First-principles data

r2SCAN meta-GGA run on Ni3RuSc4 in No. 123 finished: unscreened free-carrier plasma energy ħω_p = 5.16 eV, minimum unscreened plasma energy over polarizations = 4.86 eV, lowest plasmon energy = 12.82 eV, −Re(ε)/Im(ε) at a wavelength of 633 nm = 0.13, solar absorptivity of the opaque material = 42 %, luminous transmittance of a 10 nm thick film = 43 %
r2SCAN meta-GGA run on C3FS4Sc8 in No. 166 finished: unscreened free-carrier plasma energy ħω_p = 3.25 eV, minimum unscreened plasma energy over polarizations = 3.13 eV, lowest plasmon energy = 11.77 eV, solar absorptivity of the opaque material = 63 %, luminous transmittance of a 10 nm thick film = 51 %, width of the photon-energy range with hyperbolic dispersion = 0.00 eV
r2SCAN meta-GGA run on HfRhSn in No. 190 finished: unscreened free-carrier plasma energy ħω_p = 1.89 eV, minimum unscreened plasma energy over polarizations = 1.06 eV, lowest plasmon energy = 16.52 eV, solar absorptivity of the opaque material = 48 %, luminous transmittance of a 10 nm thick film = 19 %, width of the photon-energy range with hyperbolic dispersion = 0.00 eV
r2SCAN meta-GGA run on CLa6NSn2 in No. 225 finished: unscreened free-carrier plasma energy ħω_p = 3.65 eV, lowest plasmon energy = 11.57 eV, solar absorptivity of the opaque material = 53 %, luminous transmittance of a 10 nm thick film = 30 %, avg. Im ε_inter for λ from 800 to 2500 nm = 17
r2SCAN meta-GGA run on LaNi2Sb2 in No. 12 finished: unscreened free-carrier plasma energy ħω_p = 3.99 eV, minimum unscreened plasma energy over polarizations = 3.55 eV, lowest plasmon energy = 14.87 eV, solar absorptivity of the opaque material = 48 %, luminous transmittance of a 10 nm thick film = 32 %, width of the photon-energy range with hyperbolic dispersion = 0.00 eV
r2SCAN meta-GGA run on Ti4SnC2Bi in P-6m2 finished: unscreened free-carrier plasma energy ħω_p = 4.82 eV, minimum unscreened plasma energy over polarizations = 1.98 eV, lowest plasmon energy = 16.13 eV, solar absorptivity of the opaque material = 43 %, luminous transmittance of a 10 nm thick film = 28 %, width of the photon-energy range with hyperbolic dispersion = 0.00 eV
r2SCAN meta-GGA run on CrFe6Mn in No. 166 finished: unscreened free-carrier plasma energy ħω_p = 3.55 eV, minimum unscreened plasma energy over polarizations = 3.21 eV, lowest plasmon energy = 9.00 eV, −Re(ε)/Im(ε) at a wavelength of 633 nm = 0.01, solar absorptivity of the opaque material = 37 %, luminous transmittance of a 10 nm thick film = 17 %
r2SCAN meta-GGA run on SrInGa in Imm2 finished: unscreened free-carrier plasma energy ħω_p = 2.60 eV, minimum unscreened plasma energy over polarizations = 2.27 eV, lowest plasmon energy = 11.57 eV, solar absorptivity of the opaque material = 42 %, luminous transmittance of a 10 nm thick film = 13 %, width of the photon-energy range with hyperbolic dispersion = 0.00 eV